Computed values

Crystal, Case, Theory, Remark, Interatomic distance between bonded Cl and Sn atoms [Å], Height z (z = 0 at the top heavy atom of the adsorbate-free surface) [Å]
pristine (0001) facet of α-phase Al2O3, "Cl atom (bonded to Sn; one of 2 alike) of intact adsorbed SnCl4, coverage 0.73 per nm²", r²SCAN+rVV10, "partly dissociated, with a bond stretched by over 18%; at best metastable, as a reacted form is lower", 2.38, 2.7